formula & symmetry & system & theory & remark & d_Y–C (3 nearest C) [Å] & force constant k of the Y–C stretch (3 nearest C atoms) [eV/Å²] & 4th shortest Y–C interatomic distance [Å] & k$_{stretch}$(Y–C) for the 4th nearest C [eV/Å²] \\
\hline
3C-SiC & F$\bar{4}$3m & Y on the Si site, +1 charge state with 2 unpaired e⁻ & HSE & from a small supercell, whose images affect the defect strongly & 2.21 & 8.7 & 2.22 & 10.5 \\